Q: What does HSE06 give for a N vacancy defect in w-aluminum nitride (charge +2, spin 1/2, about C3v symmetry, nucleus: Al with 4 N at 1.88 to 1.89 Å, 3.14 Å from the atom with the most spin)?
A: The ²⁷Al nuclear quadrupole coupling constant (NQCC) is -0.76 MHz, the electric field gradient asymmetry parameter is 0.00, the Voronoi spin population of the atom is 0.005 electrons, the s-projected spin magnetization within the atom's PAW sphere is 0.001 electrons and the p-orbital spin population in the atom's PAW sphere is -0.001 electrons.

Task: estimate the DD-PBE0 on HSE06 geometries result for a N-on-O substitution next to a N-on-O substitution in alpha-alumina (charge -1, spin 1/2, about C1 symmetry, nucleus: Al with 5 O at 1.86 to 2.01 Å and 1 N at 1.87 Å, 1.87 Å from the atom with the most spin).
Answer: ²⁷Al nuclear quadrupole coupling constant (NQCC) -7.62 MHz and Voronoi spin population of the atom 0.001 electrons